Formula & Theory & Remark & Adsorption energy from the free atom, once it has entered or rearranged the surface [eV] \\
\hline
a single Mo adatom on Al(111) with Mg in a quarter of its top layer & r2SCAN+rVV10 & this method missed its lab check on metal adatoms; functionals disagree on its spin; the added element's arrangement is assumed; one such structure, met by chance & -5.727 \\
isolated Ni adatom at a close-packed step edge of Ag(100) & r2SCAN+rVV10 & this method missed its lab check on metal adatoms; functionals disagree on its spin; one such structure, met by chance & -3.405 \\